DFT results

crystal	space group	case	theory	remark	result	experiment
HfZrNbN3(110) slab	I4mm	slab thickness = 6.7 Å	PBEsol	-	surface energy σ 1.7 J m-2	-
L12 Au3Cu	-	-	PBE+D3	doubtful: it includes the strain energy of another functional's geometry	enthalpy of formation -0.1 eV/atom	Au3Cu (phase not stated): formation enthalpy -16.1 kJ/mol (298 K)
MoFe3	P63/mmc	-	PBEsol	-	theoretical bandgap 0.0 eV	-
Cd2SSe	P3m1	copper atom occupying a cadmium lattice site (next to 1 S and 3 Se), 1 out of 18	r2SCAN0	-	theoretical electronic gap between occupied and empty levels 1.630 eV; net spin magnetic moment per cell 1 μB; maximum local spin moment 0.464 μB	-
CsKF2	P4/mmm	-	LDA	-	theoretical bandgap 4.7 eV	-
MgCu4Sn	F-43m	neutral N interstitial, 24-atom cell	PBE+D3(BJ)	-	mean density of states in a window of roughly ±0.4 eV centred on E_F 0.240 states/eV per atom	-
CoNiCu(010) slab	Imm2	slab thickness = 8.8 Å	r2SCAN	doubtful: it includes the strain energy of another functional's geometry	surface energy σ 2.1 J m-2	-
HgTe	F-43m	(110) surface, 11.8 Å film	Stillinger-Weber (force field)	-	surface energy σ 0.4 J m-2	-
HfZr2Sn3N8	C2/m	-	SCAN	doubtful: it includes the strain energy of another functional's geometry	energy of mixing ΔE_mix (reference states: Hf3Sn3N8 and Zr3Sn3N8, both in space group R-3m) 0.806 meV/atom	-
β-germanium nitride(0001) slab	-	slab thickness = 7.7 Å	RPBE+D3	-	electron affinity χ 4.9 eV	-
beta-tin nitride	-	-	PBE	doubtful: it includes the strain energy of another functional's geometry	enthalpy of formation 0.3 eV/atom	-
CdGa2	P-3m1	zinc atom occupying a gallium lattice site, 1 out of 18	PBEsol	doubtful: it includes the strain energy of another functional's geometry	ΔE_sub 0.1 eV	-
Ti2Ga	-	(10-10) film, about 8 Å thick, with Tl for the outermost Ga	r2SCAN	-	mean density of states in a window of roughly ±0.2 eV centred on E_F 1.076 states/eV per atom	-
NbSnS4	P2/m	sheet, 1 layer	r2SCAN+D3(BJ)	-	mean density of states in a window of roughly ±0.2 eV centred on E_F 0.432 states/eV per atom	-
TiSiC2(11-20) slab	P63mc	slab thickness = 8.0 Å	optB88-vdW	doubtful: it includes the strain energy of another functional's geometry	surface energy σ 2.0 J m-2	-
In2Ga2P3As(11-20) slab	R3m	slab thickness = 6.1 Å	PBE	-	⟨d_NN⟩ 2.438 Å; separation of the film's two opposite outermost atomic planes 4.912 Å; min. internuclear distance 2.347 Å	-
orthorhombic lanthanum scandate(100) slab	Pnma	slab thickness = 8.6 Å	B3LYP	-	ionization potential (IP) 6.8 eV	-
rock-salt lithium chloride	Fm-3m	magnesium atom occupying a lithium lattice site, 1 out of 16	r2SCAN	-	theoretical largest eigenvalue gap in the neighborhood of the Fermi level 6.319 eV; theoretical electronic gap between occupied and empty levels 0.000 eV	undoped LiCl (Fm-3m): band gap 9.5 eV (approximate, exciton absorption not clearly separated, optical absorption)
InAl5N6	Cm	-	PBEsol	-	average volume per atom 11 Å³/atom	-
ZnCdIn4S8	I-4m2	Hf substituting for In, 1 in 8	PBEsol	-	a-axis lattice constant 7.596 Å; unit-cell edge length c 10.70 Å; ⟨d⟩ from the doped site to its 6 NNs 2.542 Å; relative change in volume per atom 0.063 %	-
shandite-type Ni3Sn2S2	-	-	SCAN	doubtful	mean density of states in a window of roughly ±0.4 eV centred on E_F 0.434 states/eV per atom	-
GeSi2N4	Pm	neutral missing germanium atom (site 2 of 2), supercell size: 28 atoms	LDA	doubtful: the moment doesn't fit the electron count, so bands are partly filled on this k-mesh	net spin magnetic moment per cell 3.595 μB; maximum local spin moment 0.651 μB	-
In2AlP2As	P3m1	Zn substituting for Al, under +1.5% of biaxial strain in the (0001) plane (on the ordered crystal's own axes), 1 in 4	PBE	-	a-axis lattice constant 4.224 Å; unit-cell edge length c 10.04 Å; ⟨d⟩ from the doped site to its 4 NNs 2.496 Å; relative change in volume per atom -0.334 %	-
ScAlO3 (scandium aluminate)	R3c	-	SevenNet-0 (machine-learned potential)	-	single-crystal elastic constant C44 95.66 GPa; Poisson's ratio (Hill) 0.281; longitudinal sound speed in the polycrystalline material 8.850 km s⁻¹; transverse acoustic velocity v_T in polycrystalline form 4.886 km s⁻¹; θ_D from elastic constants 750.8 K	ScAlO3 (perovskite, Pnma): longitudinal speed of sound 10.08 km/s (isotropic aggregate value), transverse speed of sound 5.72 km/s (isotropic aggregate value)